Calculated properties

At the r2SCAN on r2SCAN+rVV10 geometries level, an unsupported 7-cation-layer (101) slab cleaved from ferroelectric o-Hf0.5Zr0.5O2 (Pca21) (polar axis c, Hf and Zr in alternate planes, bare) (remark: not checked against measurements; includes the effect of the field from its faces' net charge) shows an excess energy per surface area (mean of both faces, relative to the crystal) of 1.929 J/m² and an energy relative to the bulk monoclinic (P21/c) phase of 687.7 meV per cation. According to r2SCAN+rVV10, a free-standing (111) film of 5 cation layers cut from polar orthorhombic (Pca21) ZrO2 (polar axis c, with 2 × (O replaced by NH) on each face per 46 Å² cell) (remark: not checked against measurements; includes the effect of the field from its faces' net charge) has an excess energy per surface area (mean of both faces, relative to the crystal and free NH3 and H2O at 0 K) of 2.280 J/m², an energy relative to the bulk monoclinic (P21/c) phase and free NH3 and H2O at 0 K of 685.9 meV per cation and an energy change from the bare film (per O replaced by NH, taking up NH3 and giving off H2O, negative if favorable) of 0.987 eV. According to r2SCAN+rVV10, free-standing HfO2(111) (rhombohedral R3 parent phase, thickness of 8 cation layers) (indexed on a 5.1 × 5.1 × 5.1 Å cell, bare, faces named by its polarization as cut) (remark: not checked against measurements; the film left that phase as it relaxed, and what it became depends on the search) has an excess energy per surface area (mean of both faces, relative to the crystal) of 1.102 J/m², an energy relative to the bulk monoclinic (P21/c) phase of 378.6 meV per cation and a vacuum level at the polarization's positive face minus that at its negative face of -3.69 eV.